Simulation summary

Crystal; Functional; Remark; Shortest Ta-N distance (adsorbate Ta, surface N) [Å]; Minimum Ta(ads)-Ta(surf) bond distance [Å]; Shortest Cl-Ta distance (adsorbate Cl, surface Ta) [Å]; Longest intra-adsorbate Ta-Cl bond length [Å]; Internal Ta-N bond length of the adsorbate [Å]; Internal N-H bond length of the adsorbate [Å]
Ta(NH3)Cl4 on N-terminated ε-TaN(10-11); rev-vdW-DF2; some starts fell apart, so it may be short-lived; 2.13; 2.92; 2.46; 2.63; 2.33; 1.02